First-principles data

r²SCAN predicts that B at the C position (next to 2 Ge and 2 Si) in monoclinic Ge3Si7C2 (space group #8) (1 out of 6) has a substitution energy of -0.52 eV. HSE06 predicts that hexagonal ScPtGa (space group #189) has a bulk modulus of 136 GPa. r²SCAN gives a neutral vacant Sn site in monoclinic Ag2SnTe3 (space group #9) (36-atom supercell, elemental reference states) (remark: doubtful: it includes the strain energy of another functional's geometry) a formation enthalpy of 1.77 eV. r²SCAN+D3(BJ) gives Sb at the Zn position (next to 4 Te) in monoclinic Zn5STe4 (space group #8) (1 out of 25) a total magnetic moment per cell of 1 μ_B and a largest single-site spin moment (m_max) of 0.393 μ_B.